When C on Si's site with added H near the interface of nitrided SiO2 on 4H-SiC(11-20) (Δz = 0.9 Å into 4H-SiC from interface 1) is calculated with DFT (r2SCAN) (remark: one site in one model; the passivant doesn't stay bonded at the defect; the same calculation in HSE06 missed its lab check), the defect level (+1/0) above EV of 4H-SiC is 1.76 eV and the defect level (0/-1) above EV of 4H-SiC is 1.92 eV.